First-principles data

| compound | symmetry | functional | remark | E_mix (ref. SnSi3C4 and GeSi3C4, both R3m) [meV per atom] |
|---|---|---|---|---|
| SnGeSi6C8 | Cm | PBE+rVV10L | doubtful: it includes the strain energy of another functional's geometry | 1.188 |